DFT results

When ordered Hf0.5Zr2.5Zn2 [P4/mmm] is calculated with r²SCAN, the Re(ε) at 633 nm is 5.2 and the Im(ε) at 633 nm is 25. We ran r²SCAN on Ba2Pt6AlGe [C2/m] and found that its Re(ε) at 633 nm is 4.5 and its Im(ε) at 633 nm is 20. We ran r²SCAN on Sc3TaNb2C6 [C2/m] and found that its Re(ε) at 633 nm is 3.4 and its Im(ε) at 633 nm is 16. When La4NiRh [P21/m] is calculated with r²SCAN, the Re(ε) at 633 nm is -5.0 and the Im(ε) at 633 nm is 18. When Sr2Ni2Ir [C2/c] is calculated with r²SCAN, the Re(ε) at 633 nm is 0.09 and the Im(ε) at 633 nm is 14. When Y3AgGa2 [P-3m1] is calculated with r²SCAN, the Re(ε) at 633 nm is 2.3 and the Im(ε) at 633 nm is 22. When VPtAl2 [P4/mmm] is calculated with r²SCAN, the Re(ε) at 633 nm is 2.1 and the Im(ε) at 633 nm is 13. We ran r²SCAN on hcp gold and found that its Re(ε) at 633 nm is -8.4 and its Im(ε) at 633 nm is 3.0. We ran r²SCAN on Zr2NiZn16 [R3m] and found that its Re(ε) at 633 nm is 1.6 and its Im(ε) at 633 nm is 22. When HfZrCu2Ga2 [P-6m2] is calculated with r²SCAN, the Re(ε) at 633 nm is 0.81 and the Im(ε) at 633 nm is 19. We ran r²SCAN on La2MgPd4Al3 [P-4m2] and found that its Re(ε) at 633 nm is -8.8 and its Im(ε) at 633 nm is 12. We ran r²SCAN on BaY2Pt9 [R-3m] and found that its Re(ε) at 633 nm is -4.8 and its Im(ε) at 633 nm is 26.